First-principles data

Within HSE06+SOC, hole-type charge carriers in RhSbP (space group P21/c) is found to have a Seebeck coefficient at 300 K (doping 1e+18 per cm³) of 464 μV/K, a Seebeck coefficient at 300 K (doping 1e+19 per cm³) of 276 μV/K, a Seebeck coefficient at 300 K (doping 1e+20 per cm³) of 135 μV/K and a Seebeck coefficient at 300 K (doping 1e+21 per cm³) of 53 μV/K.
Within r²SCAN+SOC, hole-type charge carriers in ordered PbZr0.5Ti0.5O3 (space group R3m) is found to have a Seebeck coefficient at 300 K (doping 1e+18 per cm³) of 570 μV/K, a Seebeck coefficient at 300 K (doping 1e+19 per cm³) of 373 μV/K, a Seebeck coefficient at 300 K (doping 1e+20 per cm³) of 183 μV/K and a Seebeck coefficient at 300 K (doping 1e+21 per cm³) of 53 μV/K.
Within HSE06+SOC, hole-type charge carriers in SrZrV2O8 (space group C2/m) is found to have a Seebeck coefficient at 300 K (doping 1e+18 per cm³) of 626 μV/K, a Seebeck coefficient at 300 K (doping 1e+19 per cm³) of 428 μV/K, a Seebeck coefficient at 300 K (doping 1e+20 per cm³) of 236 μV/K and a Seebeck coefficient at 300 K (doping 1e+21 per cm³) of 90 μV/K.
Hole-type charge carriers in CuMgInTe3 (space group Cm) was studied in r²SCAN+SOC (remark: The undoped crystal's own electrons and holes change the coefficient by 10 μV/K or more up to 10¹⁸ per cm³ at 900 K, and the second set's often at heavier doping and lower temperature too. Those values hang on the gap, and on giving electrons and holes the same relaxation time. r2SCAN usually makes a gap too narrow. HSE06 gives these bands a gap of 1.24 eV), where its Seebeck coefficient at 300 K (doping 1e+18 per cm³) equals 440 μV/K, its Seebeck coefficient at 300 K (doping 1e+19 per cm³) equals 254 μV/K, its Seebeck coefficient at 300 K (doping 1e+20 per cm³) equals 124 μV/K and its Seebeck coefficient at 300 K (doping 1e+21 per cm³) equals 35 μV/K.
Hole-type charge carriers in RuBi4I2 (space group I4/m) was studied in HSE06+SOC, where its Seebeck coefficient at 300 K (doping 1e+18 per cm³) equals 695 μV/K, its Seebeck coefficient at 300 K (doping 1e+19 per cm³) equals 496 μV/K, its Seebeck coefficient at 300 K (doping 1e+20 per cm³) equals 298 μV/K and its Seebeck coefficient at 300 K (doping 1e+21 per cm³) equals 93 μV/K.
Hole-type charge carriers in hexagonal Ga2S3 (space group P61) was studied in HSE06+SOC, where its Seebeck coefficient at 300 K (doping 1e+18 per cm³) equals 600 μV/K, its Seebeck coefficient at 300 K (doping 1e+19 per cm³) equals 403 μV/K, its Seebeck coefficient at 300 K (doping 1e+20 per cm³) equals 216 μV/K and its Seebeck coefficient at 300 K (doping 1e+21 per cm³) equals 68 μV/K.
Conduction-band electrons in SrPdPt2O6 (space group Cmmm) was studied in r²SCAN+SOC (remark: The undoped crystal's own electrons and holes change the coefficient by 10 μV/K or more up to 10¹⁸ per cm³ at 300 K, up to 10²⁰ at 600 K and up to 10²⁰ at 900 K, and the second set's often at heavier doping and lower temperature too. Those values, of which some even have their sign reversed, hang on the gap, and on giving electrons and holes the same relaxation time. r2SCAN usually makes a gap too narrow. HSE06 gives these bands a gap of 1.67 eV), where its Seebeck coefficient at 300 K (doping 1e+18 per cm³) equals -602 μV/K, its Seebeck coefficient at 300 K (doping 1e+19 per cm³) equals -417 μV/K, its Seebeck coefficient at 300 K (doping 1e+20 per cm³) equals -223 μV/K and its Seebeck coefficient at 300 K (doping 1e+21 per cm³) equals -65 μV/K.
Within HSE06+SOC, hole-type charge carriers in BaSb3 (space group C2/m) is found to have a Seebeck coefficient at 300 K (doping 1e+18 per cm³) of 6 μV/K, a Seebeck coefficient at 300 K (doping 1e+19 per cm³) of 6 μV/K, a Seebeck coefficient at 300 K (doping 1e+20 per cm³) of 7 μV/K and a Seebeck coefficient at 300 K (doping 1e+21 per cm³) of 7 μV/K.